Calculated properties

Task: estimate the r2SCAN+rVV10 result for Rh grown pseudomorphically on Ag(111) (1-ML overlayer).
Answer: work function 5.38 eV, shortest adlayer–Ag(substrate) interatomic distance, first adlayer 2.79 Å, net atomic charge from Bader analysis, per first-layer atom -0.07 e, magnitude of the Hirshfeld spin moment per top-layer atom 1.03 μB and d-band center of the topmost atomic layer (E$_{F}$ = 0) -1.33 eV

Task: estimate the rev-vdW-DF2 result for C adlayer on the Al-terminated θ-CuAl$_{2}$(001) surface (surface cell area 1.46 nm²) (remark: lies above a mixture of thinner and denser layers in rev-vdW-DF2).
Answer: eΦ at an adsorbate coverage of 2.7 per nm² 4.09 eV and average QTAIM (Bader) charge per adsorbate at 2.7 nm⁻² -2.66 e